PBEsol run on α-cristobalite SiO₂(101) surface with 4.9 single silanol groups per nm², band of the torsion of OH bonded to Si (the 3rd highest in wavenumber of 3 such; one mode per cell) at the reacting site after the step Si-O-H* + HfCl4 → Si-O-HfCl3* + HCl (earlier: SiCl4 binds at O-H and loses Cl as HCl, then H2O replaces the grafted group's Cl with OH, releasing HCl (three times)), slab model with a cell area of 1.6 nm² (remark: not checked against measurements; the product may have lower forms; less sure, as it couples to atoms that were held; rough, from few k-points) finished: per-cell infrared absorption intensity summed over x and y in the surface plane = 64 km/mol
rev-vdW-DF2 run on β-Si₃N₄(0001) surface terminated with 6.0 NH₂ and 6.0 NH per nm², band of the antisymmetric N-H stretch of weakly hydrogen-bonded NH2 bonded to Si (6 modes per cell) at the reacting site before the step N-H* + HfBr4 → N-HfBr3* + HBr, slab model with a cell area of 1.5 nm² (remark: not checked against measurements) finished: IR band intensity per simulation cell (electric field along the surface normal) = 22 km/mol